{"formula": "BN", "sg": "F-43m", "case": "vacancy-silicon pair (v_N–Si_B), charge -1, spin 1/2, about C1 symmetry, nucleus: B with 3 N at 1.54 to 1.62 Å and 1 Si at 2.00 Å, 2.72 Å from the atom with the most spin", "xc": "DD-PBE0 on HSE06 geometries", "¹¹B isotropic HFCC [MHz]": 30.7, "¹¹B anisotropic hyperfine constant b (A∥ = a + 2b) [MHz]": 4.93, "boron-11 quadrupole coupling constant (QCC) [MHz]": -2.24, "spin density integrated over the atom's Voronoi cell [electrons]": 0.059}